Task: estimate the DFT (LDA) result for TiPdGe (F-43m).
Answer: formation energy -0.69 eV atom⁻¹

Q: What does RPA@r²SCAN give for hexagonal yttrium dialuminide (P6/mmm) (remark: doubtful: it includes the strain energy of another functional's geometry)?
A: The formation energy is -0.54 eV atom⁻¹.
Experimentally, YAl2 (Fd-3m) has a formation enthalpy of -151 kJ/mol (298 K).